DFT results

## tungsten-doped α-Ga2O3 (R-3c), 6.25% Ga-site substitution, 2.6×10²¹ cm⁻³, neutral dopants in a periodic supercell, undoped r2SCAN lattice parameters, without SOC
LAK on r²SCAN geometries results
remark: not checked against measurements
scattering potential of the dopant for conduction electrons (product of cell volume and r.m.s. matrix element, wave vector change 0.86 Å⁻¹, 1.91 eV from the band edge): 12 eV Å³

## bulk InAs (F-43m) in which 3.12% of the indium sites are occupied by scandium (impurity density 5.6×10²⁰ cm⁻³), periodically repeated neutral impurity, at the pure host's r2SCAN+rVV10 lattice constants, SOC not included
HSE06 on r²SCAN geometries results
remark: not checked against measurements
scattering potential of the dopant for conduction electrons (product of cell volume and r.m.s. matrix element, wave vector change 0.90 Å⁻¹, 1.27 eV from the band edge): 110 eV Å³